## MgHg2Zn2Se5 (Imm2)
r2SCAN results
orientationally averaged effective hole mass (harmonic average): 0.245 m₀

## orthorhombic Ba2MgO3 (Immm, no. 71)
PBEsol results
remark: doubtful
orientationally averaged effective hole mass (harmonic average): 1.464 m₀

## rhombohedral CsInBr2 (R-3m, no. 166)
r2SCAN+rVV10+SOC results
remark: doubtful
orientationally averaged effective hole mass (harmonic average): 1.526 m₀

## monoclinic Tl2HfBr6 (C2/m, no. 12)
r2SCAN results
orientationally averaged effective hole mass (harmonic average): 1.497 m₀

## tetragonal PbCdSe2 (P4/nmm, no. 129)
r2SCAN results
orientationally averaged effective hole mass (harmonic average): 0.291 m₀

## monoclinic CaLaAgTe3 (P21/m, no. 11)
LDA results
orientationally averaged effective hole mass (harmonic average): 0.309 m₀

## MgHfIrGa (F-43m)
rSCAN results
orientationally averaged effective hole mass (harmonic average): 0.537 m₀

## Lu2TaNbO8 (I-4)
r2SCAN results
orientationally averaged effective hole mass (harmonic average): 2.045 m₀
maximum phonon frequency at Γ (simulation cell): 816.1 1/cm

## tetragonal Ca4AsS2Cl (I4/mmm, no. 139)
mTASK results
orientationally averaged effective hole mass (harmonic average): 0.665 m₀

## C2HgN2Te2 (P21/c)
r2SCAN+D3(BJ) results
remark: doubtful: it relaxed to a cell whose proportions differ from the given one's by over 8%
orientationally averaged effective hole mass (harmonic average): 0.912 m₀

## CuTaO3 (R-3c)
r2SCAN results
orientationally averaged effective hole mass (harmonic average): 2.445 m₀

## rhombohedral Mg3NbSbO8 (R3m, no. 160)
HSE06 results
remark: doubtful
orientationally averaged effective hole mass (harmonic average): 1.484 m₀

## tetragonal BeGa2SiN4 (I-42m, no. 121)
OFR2 results
orientationally averaged effective hole mass (harmonic average): 0.538 m₀

## cubic LiNbIrGa (F-43m, no. 216)
r2SCAN results
orientationally averaged effective hole mass (harmonic average): 0.265 m₀

## tetragonal ordered In0.4Ga0.4Al0.2As (I-4m2, no. 119)
SCAN+rVV10 results
orientationally averaged effective hole mass (harmonic average): 0.097 m₀

## triclinic RbLi2BiBr3Cl3 (P1, no. 1)
r2SCAN+D4 results
remark: doubtful
orientationally averaged effective hole mass (harmonic average): 2.952 m₀